| Crystal | Space group | Case | Method | Remark | Result |
|---|---|---|---|---|---|
| cubic Al₄Sb₃As | P4̄3m, no. 215 | substitutional cobalt impurity at the aluminum site, alloy with an ordered atomic arrangement | r2SCAN+rVV10 | - | no. of unpaired electrons for defect charge 0 2; no. of unpaired electrons for defect charge -1 3; Co local moment for q = 0 (PAW sphere) 1.96 Bohr magnetons; Co local moment for q = -1 (PAW sphere) 2.23 Bohr magnetons |
| β-Ga₂O₃ | - | substitutional iridium impurity at the gallium site, Ga site surrounded by 6 O atoms averaging 2.00 Å away, m_tot(q = +2) = 2 μB, m_tot(q = +1) = 1 μB | DD-r2SCAN | - | transition level ε(2+/+) measured from the VBM 1.62 eV; transition level ε(2+/+) measured down from the CBM 3.92 eV |
| bare Mo(110) | - | ordered monolayer of the carboxylic acid C12H22O2 (R-COOH → RCOO* + ½ H2, R = undec-10-enyl), 4.77 molecules per nm², 1 per cell | r2SCAN+rVV10 on rev-vdW-DF2 geometries | not checked against measurements | substrate work function before coating 4.76 eV |
| polar Pca2₁ phase of HfO₂ with 6.25 cat.% Gd and compensating vacancies on 1.56% of O sites | - | (111)-oriented film at -1% epitaxial strain, biaxial, one Hf₃₀Gd₂O₆₃ special quasirandom structure, uniform switching in which polar layers become spacers and vice versa | r2SCAN | the same calculation in r2SCAN+rVV10 missed its lab check; real films switch at far lower fields | forward-switching intrinsic Ec, from the steepest gradient of the energy–polarization path 14.0 MV/cm; backward intrinsic coercive field (maximum-slope estimate from the switching path) 10.4 MV/cm |
| single magnesium adatom on a bare GaN(101̄0) surface | - | - | HSE06//r2SCAN+rVV10 | the same calculation in r2SCAN+rVV10 missed its lab check on barriers; the adatom is metastable, as it's lower once it enters or rearranges the surface | surface migration energy by the hopping mechanism, easiest direction 0.396 eV; activation energy for surface diffusion by hopping, second-lowest-barrier direction 1.094 eV |
| amorphous InGaZnO_x (In/Ga/Zn molar ratio 2/1/2) | - | O atom (bonded to 2 In and 1 Ga at 1.85 to 2.07 Å), defect-free quenched configuration #6 | HSE06 on r2SCAN geometries | such values missed their lab check; a learned potential made the glass | ¹⁷O quadrupole coupling C_Q (eQV_zz/h) 5.03 MHz |
| cubic Al-Lu compound Al₂Lu | Fd3̄m, no. 227 | aluminum-site vacancy adjacent to an interstitial oxygen atom | PBEsol + defect scattering theory | not checked against measurements | residual resistivity increase per at.% of defects, dilute limit 35.9 μΩ cm per at.% |
| a free-standing (010) film of 2 cation layers cut from polar orthorhombic (Pca21) HfO2 | - | polar axis c, in-plane lattice relaxed, with areas as cut, bare | r2SCAN on r2SCAN+rVV10 geometries | not checked against measurements; the film left that phase as it relaxed, and what it became depends on the search | surface excess energy per unit area relative to the parent crystal, averaged over both sides 0.842 J/m^2; relative energy ΔE referenced to monoclinic P21/c bulk 753.2 meV per cation |
| (0001) face of β-Si₃N₄ bearing 6.0 NH₂ and 6.0 NH per 100 Å² | - | reaction N-H* + InCl3 → N-InCl2* + HCl (first ligand exchange), A_cell = 1.50 nm² | r2SCAN+rVV10 | - | post-reaction bond distance R(In-N) of the newly formed bond 2.09 angstrom |
| interstitial H near the interfaces of the Si(110)/SiO₂/HfO₂ stack | - | 1.2 Å into the Si from interface 1, the upper (110) face of Si against SiO2, bonded to 1 O at charge +1, bonded to 1 Si at charge -1 | HSE06 | one site in one model; its depth differs with its charge | net spin magnetic moment in charge state -1 0.00 Bohr magnetons; d(H–Si), shortest bond of the H atom, q = -1 1.507 angstrom; intrinsic atomic orbital charge, H atom, q = -1 -0.17 e |
| zinc oxide (ZnO) | - | substitutional technetium impurity at the zinc site, charge +3, spin 1, about C3v symmetry, nucleus: Tc with 5 O at 1.83 to 2.11 Å, part of the defect and with the most spin | DD-PBE0 on HSE06 geometries | not checked against measurements | ⁹⁹Tc quadrupole coupling χ = eQV_zz/h 46.7 MHz |
| clean In₂O₃(111) surface of the bixbyite phase | - | reaction InCl3* + CO(g) → InCl3(CO)* at a top In atom (originally bonded to 5 O), 1.78 nm² slab cell | r2SCAN+rVV10 | not checked against measurements; a state may be metastable; the last uptake includes an O atom's return to its site | energy change on ligand uptake 0.13 eV |
| amorphous InGaZnO_x (In/Ga/Zn molar ratio 1/3/6) | - | O atom (bonded to 3 Ga at 1.89 to 1.90 Å), defect-free quenched configuration #7 | r2SCAN | such values missed their lab check; a learned potential made the glass | ¹⁷O quadrupole coupling C_Q (eQV_zz/h) 6.11 MHz; electric field gradient asymmetry parameter 0.20 |
| Si–O bond cleavage in water of the SiON model cluster Si(NH₂)₂(OH)–OSiH₃ by F⁻ accompanied by NH₄⁺ | - | 3 additional explicit water molecules, 1 M preassociated etchant, associative pathway | B3LYP-D4/C-PCM | this method missed its lab check; probably overstates the barrier, as another protonated group would leave first | increase in Gibbs energy at 25 °C across the pair of points setting the barrier in ωB97M-V 52.5 kJ/mol |
| O-vacancy defect with 2 added H near the interface of amorphous SiO₂ on amorphous InGaZnO₄, model 2 | - | distance from interface 2 into the amorphous SiO₂: 5.7 Å | HISS | one site in one model; includes a wider rearrangement of the stack; the passivant doesn't stay bonded at the defect; an unsure charge correction; its depth differs with its charge; not checked against measurements | reaction energy of passivation with H₂ as the atomic reservoir, EF at midgap of amorphous InGaZnO₄ (negative if exothermic) -1.52 eV |
| the aqueous cleavage of the Ti-O bond of TiF3-OSi(OH)3 (a cluster model of a silicate of Ti) by H3PO4 | - | 3 further explicit waters, etchant at 1 mol/L, a path on which the metal first binds the new group | ωB97M-V/C-PCM//B3LYP-D4 | this method missed its lab check; the metal has fewer neighbors than in many solids, so may react far more easily than its film; the metal may hold too few waters; ωB97M-V's barriers on metals are below measured ones; forms with a further bridge, which can be much lower, were left out | ΔG‡ at 25 °C (maximum rise in G from the reactants or any prior minimum) 58.1 kJ/mol; log10 k (Eyring, per bond, k in s⁻¹, 25 °C, 1 M etchant) 2.6 |
| hafnium zirconium oxide (HfZrO₄) | Pc, no. 7 | substitutional cobalt impurity at the hafnium site, polar orthorhombic phase, Hf and Zr in alternate (001) planes, charge 0, spin 5/2, about C1 symmetry, nucleus: Zr with 7 O at 2.05 to 2.29 Å, 3.65 Å from the atom with the most spin | PBEsol on HSE06 geometries | hardly checked against measurements for such a metal; a lower, rearranged state exists; the isotropic part is numerically unsure by about 3 MHz; the isotropic part lacks core polarization | isotropic hyperfine parameter a for zirconium-91 -2.45 MHz |
| sapphire (Al₂O₃) | - | substitutional nitrogen impurity at the oxygen site, spin-polarized, total moment 1 μB at charge state +4 and 0 μB at charge state +3 | HSE06 | it has rearranged away from the named sites; the same atoms are lower as another defect; an unsure charge correction | transition level ε(4+/3+) measured from the VBM 0.21 eV; transition level ε(4+/3+) measured down from the CBM 7.90 eV |
| 4H-SiC | P63mc | O on C's site next to Ti on Si's site, 4H polytype, charge -1, spin 1/2, on the hexagonal site of C and the quasi-cubic site of Si, about Cs symmetry, nucleus: Si with 3 C at 1.88 to 1.93 Å and 1 Ti at 2.61 Å, 2.61 Å from the atom with the most spin | HSE06 | the isotropic part lacks core polarization | ²⁹Si HFC Axx (principal value of smallest magnitude) 69.2 MHz; ²⁹Si hyperfine parameter A2 (principal values ordered by magnitude) 69.9 MHz; ²⁹Si HF tensor principal value Aii (largest in magnitude) 84.3 MHz |
| unsupported (001) nanosheet comprising 6 cationic layers of orthorhombic Pca21-ZrO₂ | - | polarization along the c axis, 1×2 cell, 2 added OH⁻ ions on the positive face and 2 added H⁺ ions on the negative face, 1 Al_Zr with 1 F_O in the 53 Å² cell, dopants in the outer cation layer of the positive polar surface | r2SCAN+rVV10 | not checked against measurements | mean Al ECoN 4.9; mean aluminum bond length ⟨d⟩ 1.847 angstrom; average q_Bader(Al) 2.50 e; mean cation-only coordination number of F 2; mean fluorine bond length ⟨d⟩ 2.020 angstrom; average q_Bader(F) -0.85 e |
| monoclinic ZrO₂ | P2₁/c, no. 14 | interstitial hydrogen atom adjacent to a substitutional silicon impurity at the zirconium site, charge 0, spin 1/2, about C1 symmetry, nucleus: Zr with 7 O at 2.04 to 2.27 Å, 3.37 Å from the atom with the most spin | HSE06 | this charge is never the stable one; the isotropic part lacks core polarization | anisotropic component (A∥ − A_iso)/2 of the ⁹¹Zr hyperfine tensor -1.12 MHz |
| amorphous InGaZnO_x (In/Ga/Zn molar ratio 4/2/3) | - | O atom (bonded to 2 In, 1 Ga and 1 Zn; 2.94 Å from the defect) at an O vacancy holding one H (charge -1; as H on metal; the missing O was bonded to 1 In, 1 Ga and 1 Zn; nearest metals Ga at 1.8 Å, Zn at 2.5 Å, In at 2.6 Å, Zn at 3.0 Å and In at 3.5 Å) | r2SCAN | not checked against measurements; a learned potential made the glass; it may ionize in a larger cell; metals trap two of the electrons, and in HSE06 such forms are almost never as stable as charge +1; without the cell's charged background, about 0.2 eV higher per unit of positive charge; with the core hole its sign may differ | initial-state O 1s binding energy relative to the average for oxygen in the defect-free film 0.14 eV; initial-state oxygen 1s core-electron binding energy minus that of the same atom without the defect -0.05 eV |
| Cs adatom on a free-standing 1H-WSe₂ monolayer with a nearest-neighbour Se divacancy in the top layer | - | - | RPBE on r2SCAN+rVV10 geometries | the same calculation in r2SCAN+rVV10 missed its lab check | −ΔE_ads at the most stable site, relative to the free atom 1.83 eV; energy at the top of the pass-through barrier, relative to the atom far from the sheet 8.37 eV; energy at the most stable site relative to an adatom on the pristine sheet -1.21 eV; saddle-point energy for permeation through the sheet, relative to an adatom on the pristine sheet 8.99 eV |
| chlorine-passivated Si(100)-2×1 surface with one chlorine atom on each dimer atom | - | etch step (*Si)2(*SiCl)SnCl → the surface without it + SnCl2(g) (SnCl2 leaving, with its neighbour's Cl; Sn in place of the reacting Si atom), A_cell = 1.18 nm² | r2SCAN+rVV10 | for the first to leave a perfect terrace; other bonds change too | Δμ⊥ per cell (outward positive, post-step minus pre-step surface, any gas product gone) 0.13 e Å |